Cd5SSe3Te (R3m) by PBEsol → electronic DOS in a window of about ±0.2 eV centered on the Fermi energy 0.176 states/eV per atom
Li2RbSb (Amm2, no. 38) by LDA → formation energy per atom -0.58 eV per atom
NbBiPb2O6 (R3, no. 146), lattice parameters set to Sn2BiNbO6 values by N12-SX → calculated VBM–CBM gap 3.27 eV
AlIrHfBa (F-43m, no. 216) by r2SCAN (remark: doubtful: two programs disagree under PBEsol) → formation energy per atom 0.06 eV per atom
Ba3MoS6 (C2/m) by PBEsol → formation energy per atom -1.34 eV per atom
ordered NaHf1.5Zr0.5N3 (Cm, no. 8) by HSE06 → calculated VBM–CBM gap 2.91 eV
GaZn2Sc3 (P4/mmm, no. 123) by r²SCAN+SOC → formation energy per atom -0.51 eV per atom
TiAl3-type Pd3V by AM05+SOC → net magnetization 0.10 μ_B/atom